Calculated properties

Compound & Space group & Case & Functional & Remark & Energy relative to the I4/mmm structure [meV/atom] \\
\hline
NbSn & P2_13 & - & PET-OMat-S (machine-learned potential) & - & -59.59 \\
gallium selenide (GaSe) & P6_3/mmc & - & HSE & doubtful: it includes the strain energy of another functional's geometry & 103.1 \\
Rh2Al3 & Fddd & - & OFR2 & doubtful: it includes the strain energy of another functional's geometry & 26.67 \\
PtAg3 & P6_3/mmc & relaxed from Cmcm & EAM (force field) & - & 232.3 \\